DFT results

## tetragonal Cs2GeI2Br2 in I4/mmm
r2SCAN+rVV10 results
Ge quadrupolar coupling constant CQ (absolute value): 13.0 MHz
max. NQR freq. (Ge): 2.17 MHz
Vzz(I): 23.7 ×10²¹ V/m²
electric field gradient asymmetry η at the iodine nucleus: 0.00
I quadrupolar coupling constant CQ (absolute value): 394 MHz
max. NQR freq. (I): 118 MHz

## monoclinic Co5Sr6O15 in C2
r2SCAN+U shifted to the HSE06 gap results
calculated offset of the absorption onset above the band gap: 0.04 eV
direct absorption onset at α = 10 μm⁻¹: 3.33 eV
α_dir(589 nm): 0.00 per μm
ideal solar conversion efficiency of a 0.5 micron thick PV cell without phonon-assisted absorption: 11.5 %

## orthorhombic ZrCa2O4 in Pbam
GW (G₀W₀@r2SCAN) results
calculated minimum direct band gap: 6.24 eV
QP weight at the VBM: 0.77
QP renormalization factor Z_CBM: 0.82
calculated fundamental gap including spin–orbit effects: 6.24 eV
calculated direct gap Eg,dir with spin-orbit coupling included: 6.24 eV

## orthorhombic PdZr3S in Cmcm
r2SCAN results
colour parameter L*: 79
color coordinate a*: 0.00
b* coordinate in CIELAB colour space: 9
C*ab: 9